Relaxed structures from a DFT study of the aqueous cleavage of the Si-H bond of SiH(NH2)2-H (a cluster model of hydrogen-rich nitride or polysilazane) by OH⁻; 3 further explicit waters

They can include metastable forms and fragments. Learned potentials proposed many of the starting structures.

The reactants' complex (13 H, 2 N, 4 O and 1 Si atoms, charge -1, singlet), relaxed in B3LYP-D4 in a continuum of water:
20
pbc="F F F"
N 1.264 -0.704 1.57
Si 1.877 -0.068 0.08
N 1.365 -1.063 -1.236
H 1.318 1.303 0.011
O -0.553 0.687 -2.678
O -1.513 -1.412 0.848
O -2.127 0.755 -0.561
O -1.36 2.212 1.457
H 1.648 -1.584 1.918
H 1.158 -0.05 2.347
H 3.358 0.025 -0.038
H 0.565 -1.681 -1.104
H -1.781 -0.608 0.301
H 0.178 0.128 -2.339
H -0.6 -1.205 1.145
H 2.076 -1.526 -1.801
H -1.679 1.651 0.667
H -3.076 0.833 -0.735
H -0.925 1.579 2.046
H -1.193 0.729 -1.897

The products' complex (13 H, 2 N, 4 O and 1 Si atoms, charge -1, singlet), relaxed in B3LYP-D4 in a continuum of water:
20
pbc="F F F"
N 0.98 1.109 -1.714
Si 1.107 -0.481 -0.977
N -0.548 -1.07 -1.068
H -0.357 -3.326 1.788
O 1.68 -0.427 0.504
O 0.336 0.309 2.572
O -1.954 0.252 0.986
O -1.035 2.588 -0.371
H 1.837 1.664 -1.665
H -0.308 2.104 -0.849
H 1.973 -1.36 -1.835
H -1.036 -0.869 -1.944
H -0.661 -2.068 -0.878
H 0.065 -2.728 1.579
H 0.59 1.224 2.761
H 0.883 0.042 1.746
H -1.518 -0.251 0.243
H -1.237 0.296 1.662
H -1.466 1.874 0.147
H 0.668 1.12 -2.688

An intermediate (13 H, 2 N, 4 O and 1 Si atoms, charge -1, singlet), relaxed in B3LYP-D4 in a continuum of water:
20
pbc="F F F"
N -2.347 0.662 -1.151
Si -0.233 0.971 -0.692
N 0.036 -0.417 -1.72
H 1.264 1.2 -0.442
O 2.999 0.582 1.632
O 0.39 -2.504 0.344
O 0.864 -0.757 2.3
O -0.723 0.744 0.885
H -2.579 0.828 -2.135
H -2.687 -0.273 -0.912
H -0.536 2.324 -1.246
H -0.662 -0.746 -2.385
H 0.971 -0.52 -2.111
H -2.9 1.324 -0.601
H 0.231 -1.864 -0.387
H 0.561 -1.914 1.138
H 2.205 0.051 1.975
H 0.587 -0.872 3.22
H -0.085 0.212 1.476
H 2.646 0.972 0.813

An intermediate (13 H, 2 N, 4 O and 1 Si atoms, charge -1, singlet), relaxed in B3LYP-D4 in a continuum of water:
20
pbc="F F F"
N 1.335 -1.196 0.2
Si -0.032 -1.246 -0.935
N -1.511 -0.266 -0.714
H -0.691 -2.387 -0.081
O 0.781 0.133 -1.827
O 1.007 0.875 2.066
O -1.743 1.059 1.695
O 1.281 2.359 -0.373
H 2.233 -0.879 -0.165
H 1.472 -2.039 0.755
H 0.041 -2.112 -2.174
H -1.681 0.486 -1.384
H -2.365 -0.816 -0.616
H 0.319 0.348 -2.649
H 1.125 0.1 1.444
H 0.029 0.987 2.088
H -2.275 0.475 2.257
H -1.645 0.56 0.822
H 1.237 1.993 0.535
H 1.084 1.566 -0.942

An intermediate (13 H, 2 N, 4 O and 1 Si atoms, charge -1, singlet), relaxed in B3LYP-D4 in a continuum of water:
20
pbc="F F F"
N 0.196 1.752 -1.139
Si 1.498 0.736 -0.618
N 1.513 -0.577 -1.747
H -0.776 -1.087 1.433
O -1.584 -0.055 3.571
O -0.253 -2.593 -0.62
O -2.193 0.427 -0.152
O 1.242 0.227 0.919
H 0.081 2.635 -0.639
H 0.122 1.937 -2.141
H 2.813 1.421 -0.535
H 1.163 -0.389 -2.688
H -0.511 -2.096 0.2
H -1.258 -0.459 2.712
H 0.342 -1.95 -1.074
H 2.379 -1.112 -1.823
H -1.437 0.907 -0.565
H -1.736 -0.185 0.481
H 0.405 -0.314 1.132
H -2.006 0.774 3.295
